DFT-r2SCAN run on AlSc (space group Pm-3m), vacancy-assisted cobalt migration, substitutional on the Al site, paired with V_Al finished: Bader charge of Co (in the lowest state) = -1.69 e, magnetic moment of Co (in the lowest state) = 1.56 μB, relaxation volume (in the lowest state) = -9.7 Å³, shortest Co-Sc distance (in the lowest state) = 2.78 Å, shortest Co-Al distance (in the lowest state) = 3.21 Å